Q: What does r2SCAN+rVV10 give for AsSeS [#12]?
A: The volume is 23 Å³/atom.

Task: estimate the HSE result for BiSbTe3 [#160].
Answer: computed Eg 0.5 eV

Task: estimate the r²SCAN result for PrTl7 [Fm-3m] (no spin).
Answer: ΔEf -0.2 eV atom⁻¹

Task: estimate the r²SCAN result for Ir2LaO6 [#162].
Answer: computed Eg^dir 0.39 eV

Task: estimate the r²SCAN result for Sr6ScAl(BO3)6 [R-3].
Answer: bulk modulus B 99 GPa

Q: What does HSE give for Sb2AsS2 [#12]?
A: The computed Eg^dir is 0.85 eV.

Q: What does HSE give for Sm4Si2O7S3 [#141]?
A: The ΔEf is -3.0 eV atom⁻¹.

Task: estimate the r²SCAN result for Au3Ag2(121) [#83].
Answer: surface energy σ 0.9 J/m2

Q: What does r2SCAN+rVV10 give for BaSi4O9 [#188]?
A: The shear modulus is 82 GPa and the elastic modulus (E) is 208 GPa.

Q: What does r²SCAN give for CrTa2S6 [C2/m]?
A: The crystal density is 5.35 g/cm³, the E_compound − E_competing phases is 8 meV atom⁻¹, the cohesive energy (E_coh) is 5.24 eV atom⁻¹ and the N(EF) is 0.27 per eV per atom.

Q: What does r²SCAN give for V5Mg8O16 [#12]?
A: The crystal density is 4.07 g/cm³, the E_compound − E_competing phases is 102 meV atom⁻¹ and the cohesive energy (E_coh) is 5.59 eV atom⁻¹.

Task: estimate the HSE result for HoNaCl4 [#13] (remark: 4f levels left out).
Answer: computed Eg 6.2 eV

Task: estimate the r²SCAN result for Al6PtCa [#123].
Answer: volume 19 Å³/atom

Task: estimate the r²SCAN result for Ca2As3 [#13].
Answer: total magnetic moment per atom 0.0 μ_B/atom

Q: What does r²SCAN give for Ca4P6O19 [#2]?
A: The shear modulus is 32 GPa and the elastic modulus (E) is 83 GPa.

Task: estimate the HSE result for NbCaO4 [#2].
Answer: computed Eg^dir 4.77 eV

Task: estimate the r²SCAN result for ZnPbF6(01-15) [#148].
Answer: surface energy σ 0.5 J/m2

Q: What does r²SCAN give for V2LiN3(131) [#12]?
A: The work function is 3.8 eV.

Task: estimate the HSE result for SnGa4Sb2Se [#121].
Answer: computed Eg 0.7 eV

Q: What does r2SCAN+rVV10 give for AgKSe2(011) [#47]?
A: The work function is 5.1 eV.

Q: What does r²SCAN give for Co2MnAl [Fm-3m]?
A: The bulk modulus B is 197 GPa.

Task: estimate the diffusion Monte Carlo on cohesion (with LDA's fixed nodes, against r2SCAN) result for ordered BeSe0.5S0.5 [#115].
Answer: cohesive energy correction ΔE_coh from diffusion quantum Monte Carlo -0.16 eV atom⁻¹

Q: What does r²SCAN give for strontium selenate (SrSeO4) [#88]?
A: The bulk modulus B is 77 GPa.

Q: What does r2SCAN+U give for FeMg3O4 [#221]?
A: The computed Eg is 2.8 eV.